Calculated properties

r2SCAN gives a Ga atom (neighbours O at 1.88, 1.95, 1.99, 2.01 and 2.04 Å; nearest metal Ga at 2.96 Å; 1.82 Å from the defect) at an O vacancy (charge +1; the missing O was bonded to 3 Ga; nearest metals Ga at 1.8 Å, Ga at 1.9 Å, Ga at 2.2 Å, Zn at 2.8 Å and Ga at 3.5 Å) in amorphous multicomponent oxide with In, Ga and Zn cations in a mole ratio of 1:2:1 (remark: not checked against measurements; a learned potential made the glass; this method's Ga and In couplings were 30 to 70% too small in two measured radicals; the isotropic part lacks core polarization; this form is never the stable one in HSE06) an isotropic ⁶⁹Ga hyperfine coupling of 84.0 MHz, a principal ⁶⁹Ga hyperfine value (smallest in size) of 69.0 MHz, a principal ⁶⁹Ga hyperfine value (middle in size) of 71.0 MHz and a principal ⁶⁹Ga hyperfine value (largest in size) of 113 MHz.
LAK on r2SCAN geometries predicts that a Ga atom (neighbours O at 1.82, 1.83, 1.83 and 1.98 Å; nearest metal Ga at 3.00 Å; 4.38 Å from the defect) at an O vacancy with one H 3.2 Å away (charge 0; as H on metal; the missing O was bonded to 2 Ga and 1 Zn; the metals nearest to the vacant site are Ga at 1.6 Å, Zn at 1.7 Å, Zn at 2.6 Å, Ga at 3.1 Å and Ga at 3.2 Å) in a-GaZnO (Ga:Zn = 1:1) (remark: not checked against measurements; a learned potential made the glass; the isotropic part lacks core polarization; this form is never the stable one in HSE06) has an isotropic ⁶⁹Ga hyperfine coupling of 21.5 MHz, a principal ⁶⁹Ga hyperfine value (smallest in size) of 19.9 MHz, a principal ⁶⁹Ga hyperfine value (middle in size) of 20.0 MHz and a principal ⁶⁹Ga hyperfine value (largest in size) of 24.7 MHz.
r2SCAN gives a Ga atom (neighbours O at 1.79, 1.88 and 1.90 Å; nearest metal Ga at 2.96 Å; 2.49 Å from the defect) with the most spin in its sphere at an O vacancy holding one H (charge 0; as H on metal; the missing O was bonded to 4 Ga; nearest metals Ga at 1.9 Å, Ga at 2.1 Å, Ga at 2.5 Å, Ga at 2.5 Å and Ga at 2.6 Å) in amorphous In-Ga oxide (In:Ga = 1:5) (remark: not checked against measurements; a learned potential made the glass; it may ionize in a larger cell; this method's Ga and In couplings were 30 to 70% too small in two measured radicals; the isotropic part lacks core polarization; this form is never the stable one in HSE06) an isotropic ⁶⁹Ga hyperfine coupling of 2521 MHz, a principal ⁶⁹Ga hyperfine value (smallest in size) of 2445 MHz, a principal ⁶⁹Ga hyperfine value (middle in size) of 2448 MHz and a principal ⁶⁹Ga hyperfine value (largest in size) of 2670 MHz.
LAK on r2SCAN geometries predicts that a Ga atom (neighbours O at 1.83, 1.83 and 1.87 Å; nearest metal Zn at 2.91 Å; 2.07 Å from the defect) at an O vacancy holding one H (charge 0; as H on metal; the missing O was bonded to 1 Ga and 3 Zn; nearest metals Zn at 1.7 Å, Zn at 1.9 Å, Ga at 2.1 Å, Zn at 2.2 Å and In at 3.4 Å) in am-InGaZnO4 (remark: not checked against measurements; a learned potential made the glass; it may ionize in a larger cell; the isotropic part lacks core polarization; this form is never the stable one in HSE06) has an isotropic ⁶⁹Ga hyperfine coupling of 463 MHz, a principal ⁶⁹Ga hyperfine value (smallest in size) of 426 MHz, a principal ⁶⁹Ga hyperfine value (middle in size) of 430 MHz and a principal ⁶⁹Ga hyperfine value (largest in size) of 532 MHz.
r2SCAN predicts that a Ga atom (neighbours O at 1.82, 1.85, 1.86 and 1.87 Å; nearest metal Ga at 3.05 Å; 5.21 Å from the defect) at an O vacancy holding one H (charge 0; as H on metal; the missing O was bonded to 4 Ga; nearest metals Ga at 1.7 Å, Ga at 2.2 Å, Ga at 2.2 Å, Ga at 2.3 Å and Ga at 3.4 Å) in am-Ga2O3 (remark: not checked against measurements; a learned potential made the glass; this method's Ga and In couplings were 30 to 70% too small in two measured radicals; the isotropic part lacks core polarization; this form is never the stable one in HSE06) has an isotropic ⁶⁹Ga hyperfine coupling of 100 MHz, a principal ⁶⁹Ga hyperfine value (smallest in size) of 98.0 MHz, a principal ⁶⁹Ga hyperfine value (middle in size) of 98.0 MHz and a principal ⁶⁹Ga hyperfine value (largest in size) of 103 MHz.